formula; system; theory; remark; result
amorphous In-Zn oxide (In:Zn = 1:3); "O atom (neighbours Zn at 1.94 Å (which has 3 O), Zn at 2.01 Å (4 O), Zn at 2.02 Å (4 O), Zn at 2.15 Å (4 O); 1.52 Å from the defect) at an O vacancy (charge +2; the missing O was bonded to 4 Zn; nearest metals Zn at 1.8 Å, Zn at 1.9 Å, Zn at 2.0 Å, Zn at 2.1 Å and Zn at 3.0 Å)"; DFT (r2SCAN); "not checked against measurements; a learned potential made the glass; without the cell's charged background, about 0.2 eV higher per unit of positive charge; with the core hole its sign may differ"; "initial-state chemical shift of the O 1s binding energy from its mean in the defect-free film 0.69 eV; initial-state O 1s core-level binding energy shift relative to the same atom in the defect-free structure 1.17 eV"
a-InZnO (In:Zn = 1:5); "O atom (bonded to 4 Zn; 3.29 Å from the defect) at interstitial H (charge +1; as a hydroxyl; nearest metals Zn at 2.4 Å, Zn at 2.5 Å, Zn at 2.5 Å, Zn at 2.6 Å and Zn at 2.6 Å)"; DFT (r2SCAN); "not checked against measurements; a learned potential made the glass; includes a lasting rearrangement of the glass; without the cell's charged background, about 0.2 eV higher per unit of positive charge; with the core hole its sign may differ"; "initial-state chemical shift of the O 1s binding energy from its mean in the defect-free film -0.51 eV; initial-state O 1s core-level binding energy shift relative to the same atom in the defect-free structure -0.19 eV"
a-InZnO (In:Zn = 5:1); "O atom (bonded to 2 In and 1 Zn; 3.96 Å from the defect) at an O vacancy holding two H (charge 0; as two H on metals; the missing O was bonded to 3 In; nearest metals In at 1.8 Å, In at 2.3 Å, In at 2.4 Å, In at 3.1 Å and In at 3.3 Å)"; DFT (r2SCAN); "not checked against measurements; a learned potential made the glass; with the core hole its sign may differ"; "initial-state chemical shift of the O 1s binding energy from its mean in the defect-free film -0.22 eV; initial-state O 1s core-level binding energy shift relative to the same atom in the defect-free structure -0.09 eV"
amorphous oxide with a metal composition of In:Ga:Zn = 2:3:1; "O atom (bonded to 1 In, 1 Ga and 2 Zn; 2.80 Å from the defect) at interstitial H (charge -1; as a hydroxyl; nearest metals Ga at 2.4 Å, Zn at 2.6 Å, In at 2.8 Å, Ga at 3.0 Å and Ga at 3.1 Å)"; DFT (r2SCAN); "not checked against measurements; a learned potential made the glass; metals trap two of the electrons, and in HSE06 such forms are almost never as stable as charge +1; includes a lasting rearrangement of the glass; without the cell's charged background, about 0.2 eV higher per unit of positive charge; with the core hole its sign may differ"; "initial-state chemical shift of the O 1s binding energy from its mean in the defect-free film -0.44 eV; initial-state O 1s core-level binding energy shift relative to the same atom in the defect-free structure -0.50 eV"
a-GaZnO (Ga:Zn = 1:1); "O atom (bonded to 1 Ga and 3 Zn; 3.22 Å from the defect) at an O vacancy (charge 0; the missing O was bonded to 1 Ga and 2 Zn; nearest metals Ga at 1.5 Å, Zn at 1.6 Å, Zn at 1.7 Å, Zn at 3.5 Å and Zn at 3.6 Å)"; DFT (r2SCAN); "not checked against measurements; a learned potential made the glass; with the core hole its sign may differ"; "initial-state chemical shift of the O 1s binding energy from its mean in the defect-free film 0.26 eV; initial-state O 1s core-level binding energy shift relative to the same atom in the defect-free structure 0.05 eV"
a-GaZnO (Ga:Zn = 2:1); "O atom (bonded to 2 Ga and 2 Zn; 3.65 Å from the defect) at interstitial H (charge -1; as H on metal; nearest metals Ga at 1.6 Å, Ga at 2.7 Å, Zn at 2.8 Å, Zn at 3.0 Å and Ga at 3.0 Å)"; DFT (r2SCAN); "not checked against measurements; a learned potential made the glass; usually not the lowest form at this charge; includes a lasting rearrangement of the glass; without the cell's charged background, about 0.2 eV higher per unit of positive charge; with the core hole its sign may differ"; "initial-state chemical shift of the O 1s binding energy from its mean in the defect-free film -0.08 eV; initial-state O 1s core-level binding energy shift relative to the same atom in the defect-free structure -0.01 eV"
a-InGaO (In:Ga = 3:1); "O atom (bonded to 3 In and 1 Ga; 3.11 Å from the defect) at an O vacancy (charge 0; the missing O was bonded to 2 In and 1 Ga; nearest metals In at 1.6 Å, Ga at 1.6 Å, In at 2.3 Å, In at 3.2 Å and Ga at 3.5 Å)"; DFT (r2SCAN); "not checked against measurements; a learned potential made the glass; with the core hole its sign may differ"; "initial-state chemical shift of the O 1s binding energy from its mean in the defect-free film -0.07 eV; initial-state O 1s core-level binding energy shift relative to the same atom in the defect-free structure -0.11 eV"
a-GaZnO (Ga:Zn = 1:2); "O atom (bonded to 1 Ga and 2 Zn; 2.95 Å from the defect) at an O vacancy holding two H (charge +2; as one H on metal and a hydroxyl; the missing O was bonded to 1 Ga and 3 Zn; nearest metals Ga at 1.7 Å, Zn at 2.1 Å, Zn at 2.3 Å, Zn at 2.9 Å and Ga at 3.4 Å)"; DFT (r2SCAN); "not checked against measurements; a learned potential made the glass; without the cell's charged background, about 0.2 eV higher per unit of positive charge; with the core hole its sign may differ"; "initial-state chemical shift of the O 1s binding energy from its mean in the defect-free film -0.03 eV; initial-state O 1s core-level binding energy shift relative to the same atom in the defect-free structure 0.30 eV"
amorphous In-Ga-Zn oxide (In:Ga:Zn = 1:3:6); "O atom (bonded to 1 In and 2 Ga; 3.83 Å from the defect) at an O vacancy (charge 0; the missing O was bonded to 1 Ga and 3 Zn; nearest metals Zn at 1.5 Å, Ga at 2.2 Å, Zn at 2.4 Å, Zn at 2.6 Å and Ga at 3.1 Å)"; DFT (r2SCAN); "not checked against measurements; a learned potential made the glass; it may ionize in a larger cell; with the core hole its sign may differ"; "initial-state chemical shift of the O 1s binding energy from its mean in the defect-free film 0.26 eV; initial-state O 1s core-level binding energy shift relative to the same atom in the defect-free structure 0.04 eV"
amorphous oxide with a metal composition of In:Ga:Zn = 2:1:3; "O atom (bonded to 1 In, 1 Ga and 2 Zn; 3.27 Å from the defect) at an O vacancy holding one H (charge +1; as H on metal; the missing O was bonded to 1 In, 1 Ga and 2 Zn; nearest metals Zn at 1.8 Å, Zn at 1.9 Å, In at 2.2 Å, Ga at 2.3 Å and Zn at 3.4 Å)"; DFT (r2SCAN); "not checked against measurements; a learned potential made the glass; without the cell's charged background, about 0.2 eV higher per unit of positive charge; with the core hole its sign may differ"; "initial-state chemical shift of the O 1s binding energy from its mean in the defect-free film -0.21 eV; initial-state O 1s core-level binding energy shift relative to the same atom in the defect-free structure -0.02 eV"
amorphous In-Ga-Zn oxide (In:Ga:Zn = 4:1:1); "O atom (bonded to 4 In; 3.53 Å from the defect) at an O vacancy holding one H (charge +1; as H on metal; the missing O was bonded to 4 In; nearest metals In at 2.1 Å, In at 2.2 Å, In at 2.3 Å, In at 2.8 Å and In at 3.8 Å)"; DFT (r2SCAN); "not checked against measurements; a learned potential made the glass; without the cell's charged background, about 0.2 eV higher per unit of positive charge; with the core hole its sign may differ"; "initial-state chemical shift of the O 1s binding energy from its mean in the defect-free film -0.11 eV; initial-state O 1s core-level binding energy shift relative to the same atom in the defect-free structure 0.02 eV"
amorphous oxide with a metal composition of In:Ga:Zn = 3:2:1; "O atom (bonded to 3 In; to 4 In without the defect; 3.61 Å from the defect) at interstitial H (charge -1; as a hydroxyl; nearest metals In at 2.5 Å, In at 2.6 Å, Ga at 2.6 Å, In at 2.6 Å and In at 2.8 Å)"; DFT (r2SCAN); "not checked against measurements; a learned potential made the glass; it may ionize in a larger cell; metals trap two of the electrons, and in HSE06 such forms are almost never as stable as charge +1; without the cell's charged background, about 0.2 eV higher per unit of positive charge; with the core hole its sign may differ"; "initial-state chemical shift of the O 1s binding energy from its mean in the defect-free film -0.78 eV; initial-state O 1s core-level binding energy shift relative to the same atom in the defect-free structure -0.57 eV"
amorphous In-Zn oxide (In:Zn = 1:1); "O atom (bonded to 3 In and 1 Zn; 2.54 Å from the defect) at an O vacancy holding two H (charge +2; as one H on metal and a hydroxyl; the missing O was bonded to 3 In and 1 Zn; nearest metals Zn at 1.8 Å, In at 2.2 Å, In at 2.3 Å, In at 2.8 Å and In at 3.0 Å)"; DFT (r2SCAN); "not checked against measurements; a learned potential made the glass; without the cell's charged background, about 0.2 eV higher per unit of positive charge; with the core hole its sign may differ"; "initial-state chemical shift of the O 1s binding energy from its mean in the defect-free film 0.12 eV; initial-state O 1s core-level binding energy shift relative to the same atom in the defect-free structure 0.33 eV"
amorphous InGaZnO4 of low density (5.24 g/cm³); "O atom (bonded to 2 In and 2 Ga; to 2 In and 1 Ga without the defect; 2.57 Å from the defect) at an O vacancy holding two H (charge 0; as two H on metals; the missing O was bonded to 1 In, 1 Ga and 1 Zn; nearest metals Ga at 1.7 Å, Zn at 2.0 Å, In at 2.6 Å, Zn at 3.0 Å and In at 3.6 Å)"; DFT (r2SCAN); "not checked against measurements; a learned potential made the glass; includes a lasting rearrangement of the glass; with the core hole its sign may differ"; "initial-state chemical shift of the O 1s binding energy from its mean in the defect-free film 0.32 eV; initial-state O 1s core-level binding energy shift relative to the same atom in the defect-free structure 0.45 eV"
amorphous In-Ga oxide (In:Ga = 1:2); "O atom (bonded to 1 In and 2 Ga; 2.83 Å from the defect) at interstitial H (charge +1; as a hydroxyl; nearest metals Ga at 2.4 Å, In at 2.6 Å, In at 2.7 Å, In at 2.9 Å and Ga at 3.1 Å)"; DFT (r2SCAN); "not checked against measurements; a learned potential made the glass; without the cell's charged background, about 0.2 eV higher per unit of positive charge; with the core hole its sign may differ"; "initial-state chemical shift of the O 1s binding energy from its mean in the defect-free film -0.32 eV; initial-state O 1s core-level binding energy shift relative to the same atom in the defect-free structure -0.25 eV"
amorphous In-Ga-Zn oxide (In:Ga:Zn = 1:3:2); "O atom (bonded to 1 In, 1 Ga and 1 Zn; to 1 In and 2 Zn without the defect; 3.52 Å from the defect) at interstitial H (charge -1; as a hydroxyl; nearest metals Zn at 2.3 Å, Zn at 2.4 Å, Ga at 2.6 Å, In at 2.6 Å and In at 3.0 Å)"; DFT (r2SCAN); "not checked against measurements; a learned potential made the glass; metals trap two of the electrons, and in HSE06 such forms are almost never as stable as charge +1; without the cell's charged background, about 0.2 eV higher per unit of positive charge; with the core hole its sign may differ"; "initial-state chemical shift of the O 1s binding energy from its mean in the defect-free film -0.87 eV; initial-state O 1s core-level binding energy shift relative to the same atom in the defect-free structure -0.63 eV"
amorphous In-Ga-Zn oxide (In:Ga:Zn = 3:1:2); "O atom (bonded to 1 In, 1 Ga and 1 Zn; 2.58 Å from the defect) at an O vacancy holding one H (charge -1; as H on metal; the missing O was bonded to 1 In and 3 Zn; nearest metals Zn at 1.7 Å, Zn at 1.9 Å, In at 2.0 Å, Zn at 2.1 Å and Zn at 3.3 Å)"; DFT (r2SCAN); "not checked against measurements; a learned potential made the glass; it may ionize in a larger cell; metals trap two of the electrons, and in HSE06 such forms are almost never as stable as charge +1; without the cell's charged background, about 0.2 eV higher per unit of positive charge; with the core hole its sign may differ"; "initial-state chemical shift of the O 1s binding energy from its mean in the defect-free film -0.53 eV; initial-state O 1s core-level binding energy shift relative to the same atom in the defect-free structure -0.05 eV"
amorphous Ga2O3; "O atom (bonded to 3 Ga; 2.98 Å from the defect) at interstitial H (charge -1; as H on metal; nearest metals Ga at 1.7 Å, Ga at 1.8 Å, Ga at 2.6 Å, Ga at 2.9 Å and Ga at 3.2 Å)"; DFT (r2SCAN); "not checked against measurements; a learned potential made the glass; usually not the lowest form at this charge; without the cell's charged background, about 0.2 eV higher per unit of positive charge; with the core hole its sign may differ"; "initial-state chemical shift of the O 1s binding energy from its mean in the defect-free film 0.05 eV; initial-state O 1s core-level binding energy shift relative to the same atom in the defect-free structure -0.41 eV"
amorphous oxide with a metal composition of In:Ga:Zn = 2:2:1; "O atom (bonded to 4 In; to 3 In without the defect; 3.24 Å from the defect) at interstitial H (charge +1; as a hydroxyl; nearest metals In at 2.7 Å, Zn at 2.9 Å, In at 3.0 Å, Zn at 3.0 Å and In at 3.0 Å)"; DFT (r2SCAN); "not checked against measurements; a learned potential made the glass; includes a lasting rearrangement of the glass; without the cell's charged background, about 0.2 eV higher per unit of positive charge; with the core hole its sign may differ"; "initial-state chemical shift of the O 1s binding energy from its mean in the defect-free film -0.29 eV; initial-state O 1s core-level binding energy shift relative to the same atom in the defect-free structure 0.51 eV"
amorphous In-Zn oxide (In:Zn = 1:2); "O atom (bonded to 2 In and 2 Zn; 2.51 Å from the defect) at interstitial H (charge +1; as a hydroxyl; nearest metals Zn at 2.3 Å, Zn at 2.5 Å, In at 2.7 Å, In at 2.7 Å and In at 2.7 Å)"; DFT (r2SCAN); "not checked against measurements; a learned potential made the glass; without the cell's charged background, about 0.2 eV higher per unit of positive charge; with the core hole its sign may differ"; "initial-state chemical shift of the O 1s binding energy from its mean in the defect-free film 0.02 eV; initial-state O 1s core-level binding energy shift relative to the same atom in the defect-free structure 0.19 eV"
amorphous oxide with a metal composition of In:Ga:Zn = 1:1:4; "O atom (bonded to 4 Zn; 3.42 Å from the defect) at interstitial H (charge -1; as a hydroxyl; nearest metals Zn at 2.5 Å, Zn at 2.5 Å, Zn at 2.5 Å, Zn at 2.8 Å and Ga at 3.2 Å)"; DFT (r2SCAN); "not checked against measurements; a learned potential made the glass; it may ionize in a larger cell; metals trap two of the electrons, and in HSE06 such forms are almost never as stable as charge +1; without the cell's charged background, about 0.2 eV higher per unit of positive charge; with the core hole its sign may differ"; "initial-state chemical shift of the O 1s binding energy from its mean in the defect-free film -0.41 eV; initial-state O 1s core-level binding energy shift relative to the same atom in the defect-free structure 0.05 eV"
amorphous In-Ga-Zn oxide (In:Ga:Zn = 10:1:1); "O atom (bonded to 3 In and 1 Zn; 3.94 Å from the defect) at interstitial H (charge -1; as H on metal; nearest metals In at 1.8 Å, In at 2.6 Å, In at 2.9 Å, In at 3.0 Å and In at 3.1 Å)"; DFT (r2SCAN); "not checked against measurements; a learned potential made the glass; the structure isn't a minimum in HSE06; usually not the lowest form at this charge; without the cell's charged background, about 0.2 eV higher per unit of positive charge; with the core hole its sign may differ"; "initial-state chemical shift of the O 1s binding energy from its mean in the defect-free film 0.07 eV; initial-state O 1s core-level binding energy shift relative to the same atom in the defect-free structure -0.22 eV"
amorphous In-Zn oxide (In:Zn = 2:1); "O atom (bonded to 3 In and 1 Zn; 2.68 Å from the defect) at an O vacancy (charge +2; the missing O was bonded to 4 In; nearest metals In at 2.4 Å, In at 2.5 Å, In at 2.5 Å, In at 2.7 Å and Zn at 3.5 Å)"; DFT (r2SCAN); "not checked against measurements; a learned potential made the glass; without the cell's charged background, about 0.2 eV higher per unit of positive charge; with the core hole its sign may differ"; "initial-state chemical shift of the O 1s binding energy from its mean in the defect-free film 0.56 eV; initial-state O 1s core-level binding energy shift relative to the same atom in the defect-free structure 0.35 eV"
a-InGaO (In:Ga = 2:1); "O atom (bonded to 3 In and 1 Ga; 3.49 Å from the defect) at an O vacancy holding one H (charge -1; as H on metal; the missing O was bonded to 2 In and 2 Ga; nearest metals In at 1.6 Å, In at 2.0 Å, Ga at 2.2 Å, Ga at 3.0 Å and Ga at 3.3 Å)"; DFT (r2SCAN); "not checked against measurements; a learned potential made the glass; it may ionize in a larger cell; metals trap two of the electrons, and in HSE06 such forms are almost never as stable as charge +1; includes a lasting rearrangement of the glass; without the cell's charged background, about 0.2 eV higher per unit of positive charge; with the core hole its sign may differ"; "initial-state chemical shift of the O 1s binding energy from its mean in the defect-free film -0.15 eV; initial-state O 1s core-level binding energy shift relative to the same atom in the defect-free structure -0.30 eV"
amorphous In-Ga oxide (In:Ga = 1:1); "O atom (bonded to 2 In and 2 Ga; 2.59 Å from the defect) at an O vacancy (charge +2; the missing O was bonded to 1 In and 2 Ga; nearest metals Ga at 2.2 Å, Ga at 2.3 Å, In at 2.5 Å, Ga at 2.8 Å and Ga at 3.6 Å)"; DFT (r2SCAN); "not checked against measurements; a learned potential made the glass; without the cell's charged background, about 0.2 eV higher per unit of positive charge; with the core hole its sign may differ"; "initial-state chemical shift of the O 1s binding energy from its mean in the defect-free film 1.29 eV; initial-state O 1s core-level binding energy shift relative to the same atom in the defect-free structure 0.61 eV"
a-InGaO (In:Ga = 1:5); O atom (neighbours Ga at 1.84 Å (which has 5 O), Ga at 1.87 Å (4 O), Ga at 1.97 Å (6 O)), melt-quench model no. 8, without defects; DFT (r2SCAN); "not checked against measurements; a learned potential made the glass"; initial-state chemical shift of the O 1s binding energy from its mean in the defect-free film -0.20 eV
amorphous oxide with a metal composition of In:Ga:Zn = 1:2:1; "O atom (bonded to 3 In; 3.09 Å from the defect) at an O vacancy holding one H (charge +1; as H on metal; the missing O was bonded to 2 In, 1 Ga and 1 Zn; nearest metals Zn at 2.0 Å, In at 2.2 Å, In at 2.3 Å, Ga at 2.5 Å and In at 3.3 Å)"; DFT (r2SCAN); "not checked against measurements; a learned potential made the glass; without the cell's charged background, about 0.2 eV higher per unit of positive charge; with the core hole its sign may differ"; "initial-state chemical shift of the O 1s binding energy from its mean in the defect-free film -0.23 eV; initial-state O 1s core-level binding energy shift relative to the same atom in the defect-free structure 0.35 eV"
a-GaZnO (Ga:Zn = 1:5); "O atom (bonded to 4 Zn; 2.99 Å from the defect) at an O vacancy holding one H (charge -1; as H on metal; the missing O was bonded to 4 Zn; nearest metals Zn at 1.9 Å, Zn at 2.0 Å, Zn at 2.1 Å, Zn at 2.2 Å and Zn at 3.4 Å)"; DFT (r2SCAN); "not checked against measurements; a learned potential made the glass; it may ionize in a larger cell; metals trap two of the electrons, and in HSE06 such forms are almost never as stable as charge +1; without the cell's charged background, about 0.2 eV higher per unit of positive charge; with the core hole its sign may differ"; "initial-state chemical shift of the O 1s binding energy from its mean in the defect-free film -0.15 eV; initial-state O 1s core-level binding energy shift relative to the same atom in the defect-free structure 0.02 eV"
amorphous oxide with a metal composition of In:Ga:Zn = 5:1:3; "O atom (bonded to 2 In and 1 Ga; 3.18 Å from the defect) at an O vacancy with one H 2.5 Å away (charge -1; as H on metal; the missing O was bonded to 3 In and 1 Zn; the metals nearest to the vacant site are In at 1.6 Å, In at 1.8 Å, Zn at 2.7 Å, In at 2.7 Å and In at 3.3 Å)"; DFT (r2SCAN); "not checked against measurements; a learned potential made the glass; metals trap two of the electrons, and in HSE06 such forms are almost never as stable as charge +1; without the cell's charged background, about 0.2 eV higher per unit of positive charge; with the core hole its sign may differ"; "initial-state chemical shift of the O 1s binding energy from its mean in the defect-free film -0.66 eV; initial-state O 1s core-level binding energy shift relative to the same atom in the defect-free structure -0.32 eV"
amorphous oxide with a metal composition of In:Ga:Zn = 5:1:6; "O atom (bonded to 3 In; 3.77 Å from the defect) at interstitial H (charge +1; as a hydroxyl; nearest metals Ga at 2.4 Å, In at 2.6 Å, Zn at 2.9 Å, In at 3.1 Å and In at 3.2 Å)"; DFT (r2SCAN); "not checked against measurements; a learned potential made the glass; without the cell's charged background, about 0.2 eV higher per unit of positive charge; with the core hole its sign may differ"; "initial-state chemical shift of the O 1s binding energy from its mean in the defect-free film -0.07 eV; initial-state O 1s core-level binding energy shift relative to the same atom in the defect-free structure 0.03 eV"
amorphous oxide with a metal composition of In:Ga:Zn = 1:4:1; "O atom (bonded to 2 Ga and 2 Zn; 3.05 Å from the defect) at interstitial H (charge -1; as a hydroxyl; nearest metals Ga at 2.4 Å, Ga at 2.6 Å, Zn at 2.7 Å, Ga at 2.8 Å and In at 3.0 Å)"; DFT (r2SCAN); "not checked against measurements; a learned potential made the glass; it may ionize in a larger cell; metals trap two of the electrons, and in HSE06 such forms are almost never as stable as charge +1; without the cell's charged background, about 0.2 eV higher per unit of positive charge; with the core hole its sign may differ"; "initial-state chemical shift of the O 1s binding energy from its mean in the defect-free film -0.19 eV; initial-state O 1s core-level binding energy shift relative to the same atom in the defect-free structure 0.05 eV"
a-GaZnO (Ga:Zn = 5:1); "O atom (bonded to 3 Ga; 3.62 Å from the defect) at an O vacancy (charge 0; the missing O was bonded to 2 Ga and 1 Zn; nearest metals Ga at 1.3 Å, Zn at 1.8 Å, Ga at 2.4 Å, Ga at 2.9 Å and Zn at 3.5 Å)"; DFT (r2SCAN); "not checked against measurements; a learned potential made the glass; with the core hole its sign may differ"; "initial-state chemical shift of the O 1s binding energy from its mean in the defect-free film -0.33 eV; initial-state O 1s core-level binding energy shift relative to the same atom in the defect-free structure 0.00 eV"